DFT results

* TaCoSi (F-43m): DFT-PBEsol VRH shear modulus G 123.0 GPa, Young's modulus (Voigt–Reuss–Hill average) 311.2 GPa, stiffness matrix element C11 382.7 GPa, stiffness matrix element C12 139.4 GPa, stiffness matrix element C44 123.9 GPa
* LiCu₂TaSeS₃ (C2, monoclinic): DFT-PBEsol relative energy vs. Cm ordering 1.210 meV/atom
* NaClF₆ (R3̄, rhombohedral): DFT (LDA) formation energy -1.39 eV atom⁻¹
* TaCr₈ (I4/mmm, tetragonal): DFT (r2SCAN) mean density of states in a window of roughly ±0.2 eV centred on E_F 0.556 states/eV per atom
* C₂H₅N₇O₄ (P2₁/c, monoclinic), at 1 GPa: HSE06+D3(BJ) (remark: doubtful: the cell isn't fully relaxed) lowest Γ-point phonon frequency excluding acoustic modes (imaginary reported as negative) 44.94 cm⁻¹
* V₆CrMn (Cmmm, orthorhombic): DFT (r2SCAN) mean density of states in a window of roughly ±0.2 eV centred on E_F 1.088 states/eV per atom
* Co₃CuAl₄ (Pmmm, orthorhombic): DFT-PBEsol net spin moment 0.05 Bohr magnetons per atom
* HfZr₅Se₆ (P6̄2m, hexagonal): hybrid DFT (HSE06) (remark: without LO-TO splitting) maximum zone-center phonon frequency (no LO-TO splitting) 281 cm⁻¹
* CS2 (Pa-3): MGGAC hole effective mass (harmonic mean over directions) 1.671 mₑ
* SrNiSb₂O₆ (R3, rhombohedral): PET-OMat-S (machine-learned potential) VRH shear modulus G 31.13 GPa, Young's modulus (Voigt–Reuss–Hill average) 79.89 GPa, stiffness matrix element C11 145.6 GPa, stiffness matrix element C12 71.75 GPa, stiffness matrix element C13 42.29 GPa, stiffness matrix element C33 51.17 GPa
* CuZn2AlTe4 (Aem2): DFT (r2SCAN) (remark: doubtful) hole effective mass (harmonic mean over directions) 0.279 mₑ
* carbon dioxide (Pa3̄, cubic): r²SCAN+D4 electron effective mass m* 0.70 mₑ
* Ga4AlSb5 (Cm), -0.8% biaxial strain in the (11-20) plane: DFT (r2SCAN) V/N 28.7 Å³ per atom
* YFeIrSi₂ (I4̄m2, tetragonal), under biaxial strain of +2% in the (001) plane: DFT-PBEsol mean density of states in a window of roughly ±0.2 eV centred on E_F 0.417 states/eV per atom, energy relative to the unstrained structure 12.38 meV/atom, avg. in-plane stress (+ = tension) 6.370 GPa
* Rh₂Li₃ (R3̄m, rhombohedral), at 4 GPa: DFT-PBEsol V/N 13.8 Å³ per atom
* Y₂ZrIr₃ (P4/mmm, tetragonal), +2% biaxial strain in (001), no Poisson relaxation: v2-sregTM (remark: doubtful) mean density of states in a window of roughly ±0.2 eV centred on E_F 0.580 states/eV per atom
* ordered Mg₀.₅Zn₀.₅S₀.₅Se₀.₅ (P2/m, monoclinic), at 6 GPa: hybrid DFT (HSE06) V/N 17.1 Å³ per atom
* AlSCl (P21/m): PET-OMat-S+D3(BJ) (machine-learned potential) VRH shear modulus G 9.43 GPa, Young's modulus (Voigt–Reuss–Hill average) 23.39 GPa, Poisson's ratio (Hill) 0.240
* ordered Sr₀.₅Ca₀.₅CuAs (P3̄m1, trigonal), ε_[0001] = -0.75%, uniaxial: DFT-PBEsol mean density of states in a window of roughly ±0.2 eV centred on E_F 0.109 states/eV per atom, energy relative to the unstrained structure 0.386 meV/atom, stress along the uniaxial loading direction (positive for tension) -0.559 GPa
* CsRbCaH₄ (Cmcm, orthorhombic): AM05 VRH shear modulus G 11.85 GPa, Young's modulus (Voigt–Reuss–Hill average) 28.48 GPa, Poisson's ratio (Hill) 0.202, polycrystalline longitudinal sound velocity 3.383 km/s, v_t (polycrystal) 2.067 km/s
* C₆H₁₀O₃ (P3₂, trigonal), at 4 GPa: r²SCAN+D3(BJ) (remark: without LO-TO splitting) maximum zone-center phonon frequency (no LO-TO splitting) 3368 cm⁻¹
* Mn4Ir3PtSn4 (P-43m), spins parallel: BLYP V/N 20.8 Å³ per atom
* BaCdPt (P4/nmm, tetragonal): DFT (r2SCAN) (remark: doubtful) mean density of states in a window of roughly ±0.2 eV centred on E_F 0.275 states/eV per atom
* HfMnCoPt (Pmmm, orthorhombic), under biaxial strain of -1% in the (001) plane: DFT-PBEsol mean density of states in a window of roughly ±0.2 eV centred on E_F 0.598 states/eV per atom, average electron speed at the Fermi level 3.763 10⁵ m/s, DOS spin polarization near E_F -66.53 %, largest local spin magnetic moment μ_spin 3.119 Bohr magnetons, energy relative to the unstrained structure 2.624 meV/atom, avg. in-plane stress (+ = tension) -3.077 GPa